| compound | space group | measured | method | result |
|---|---|---|---|---|
| TaVRe2 | Fm-3m | - | r²SCAN | V/N 15 A^3/atom |
| CaIn | Pm-3m, no. 221 | - | r²SCAN | magnetization M 0.0 μB/atom |
| zinc-blende ZnS | - | electron mass = 0.3 m_e (zincblende, 298 K) | r²SCAN | average electron effective mass 0.20 m0 |
| LaSn2 | Cmmm | - | PBE | mass per unit volume 7.09 g/cc; decomposition energy ΔE_d (compound minus competing phases) 10 meV per atom; cohesive energy E_c 4.19 eV atom⁻¹; N(E_F) 0.59 per eV per atom |
| BaHgO3 | Pm-3m, no. 221 | - | r²SCAN | V/N 15 A^3/atom |
| Mg3SnI6Cl2 | P-3m1, no. 164 | - | r²SCAN | r2SCAN electronic dielectric constant 4.26 |
| TeS | P3221, no. 154 | - | r²SCAN | average electron effective mass 0.64 m0 |
| Zr5Sb3P | P63/mcm, no. 193 | - | r²SCAN | magnetization M 0.0 μB/atom |